First-principles data

In2Pd3SnY3 [Amm2, no. 38] | r2SCAN | average volume of yttrium atoms by Bader partitioning 15.8 Å³ | average volume of palladium atoms by Bader partitioning 24.9 Å³ | average volume of indium atoms by Bader partitioning 23.8 Å³ | average volume of tin atoms by Bader partitioning 25.4 Å³
LaS3V [Pnma, no. 62] | r2SCAN | effective hole mass parallel to b 1.6 m_e | hole effective mass along [001] 2.4 m_e | hole effective mass along [100] 5.4 m_e
Br3Cl2Li2Na3 [I4/mmm, no. 139] | r2SCAN+rVV10 shifted to the HSE06 gap | refractive index in the long-wavelength limit 1.66 | electronic dielectric constant 2.74 | n(589 nm) 1.68 | birefringence Δn at long wavelengths 0.006 | double refraction for 589 nm light 0.005 | Abbe number Vd 39
Cs2F6HgPd [I4/mmm, no. 139] | r2SCAN | F 2p electron count per atom (filled states) 5.7 | F 2p-band center vs. VBM (occupied states) -4.12 eV
C24H24N2O8 [P-1, no. 2] | r2SCAN+rVV10 | Pugh ratio (K/G) 2.44 | compressional wave velocity 3.38 km/s | shear wave velocity 1.74 km/s | Debye sound velocity vD 1.95 km/s | characteristic Debye temperature Θ 280 K | minimum lattice thermal conductivity 0.89 W/mK
Ca2SnO4 [P42/ncm] | r2SCAN | density of states effective mass for electrons 0.43 m_e | Nc at 300 K 7.1e+18 per cm³ | E_CB2 − E_CB1 0.53 eV | valence-band hole effective mass 4.9 m_e | mdh* 14 m_e | hole effective density of states (Nv) at 300 K 1.3e+21 per cm³
Cs2LiMnO4 [Cmc21, no. 36] | HSE06 | computed band-gap energy 3.7 eV
C24H16HgMn2N4S6Sb2 [P-1] | r2SCAN+rVV10 | computed band-gap energy 1.0 eV
Mg2Pd9V [P4/mmm, no. 123] | r2SCAN | average Mg Bader charge 1.61 e | average V Bader charge 1.31 e | average Pd Bader charge -0.50 e
Li12N6U [R-3, no. 148] | r2SCAN | ΔHf -0.8 eV per atom
Cl4Cs2F2Np [C2/m, no. 12] | r2SCAN+rVV10 | nearest-neighbour bond length d(Np–F) 2.09 Å | nearest-neighbour bond length d(Np–Cl) 2.64 Å | nearest-neighbour bond length d(Cs–F) 3.07 Å
CoNiPt [Imm2, no. 44] | r2SCAN | average volume of cobalt atoms by Bader partitioning 10.1 Å³ | average volume of nickel atoms by Bader partitioning 10.5 Å³ | average volume of platinum atoms by Bader partitioning 16.6 Å³
PtSc2Si3 [Fmmm, no. 69] | r2SCAN | ΔHf -0.9 eV per atom
AuRu3Y4 [P4/mmm, no. 123] | r2SCAN | absorption cross section per unit volume of a small sphere in water from 400 to 700 nm 20 μm²/μm³ | absorption cross section per unit volume of a small sphere in water from 700 to 1350 nm 6.6 μm²/μm³
Cs3HoNd2Te6 [C2/m, no. 12] | r2SCAN+rVV10 shifted to the HSE06 gap | refractive index at 589 nm normal to the ab plane 2.63 | nb(589 nm) 2.87 | refractive index na at 589 nm 2.88
YFeO3 [R-3c] | r2SCAN+U | magnetization M 0.0 μ_B/atom
Li2Mn3O8Sb [C2/m, no. 12] | r2SCAN+U shifted to the HSE06 gap | refractive index in the long-wavelength limit 2.03 | electronic dielectric constant 4.13 | n(589 nm) 2.14 | birefringence Δn at long wavelengths 0.189 | double refraction for 589 nm light 0.234 | energy at which direct absorption first reaches 1 per micrometre 2.61 eV
HgPd6Pu [P4/mmm, no. 123] | r2SCAN | Hg 5d electron count per atom (filled states) 9.9 | normalized first moment of the occupied Hg 5d projected density of states about EF -7.26 eV
F8K5Tl [I-4, no. 82] | r2SCAN | VB1–VB2 splitting 0.00 eV
Lu3Ni5O12 [Ia-3d, no. 230] | r2SCAN+U | Lu 5d electron count per atom (filled states) 1.1 | Lu 5d-band center vs. VBM (occupied states) -3.68 eV | Lu 4f electron count per atom (filled states) 14 | Lu 4f-band center vs. VBM (occupied states) -2.50 eV | Ni 3d electron count per atom (filled states) 8.0 | Ni 3d-band center vs. VBM (occupied states) -4.09 eV
CoFeSi2 [Cm, no. 8] | r2SCAN | C44 118 GPa | C55 148 GPa | C66 147 GPa | C15 -22.5 GPa | C25 -9.8 GPa | C35 -6.8 GPa
AgBa2Pd4Sb3 [P-4m2, no. 115] | r2SCAN | density of states at the Fermi energy 0.47 per eV per atom
SrMo6Se8 [R-3] | r2SCAN | reflectivity for light of wavelength 450 nm 39 % | reflectivity for light of wavelength 550 nm 42 % | reflectivity for light of wavelength 633 nm 36 % | reflectivity for light of wavelength 650 nm 36 %
La2Pd3P4 [P-4m2] | r2SCAN (remark: metallic, and in good metals electrons carry most of the heat) | Pugh ratio (K/G) 2.04 | compressional wave velocity 5.25 km/s | shear wave velocity 2.86 km/s | Debye sound velocity vD 3.19 km/s | characteristic Debye temperature Θ 356 K | minimum lattice thermal conductivity 0.86 W/mK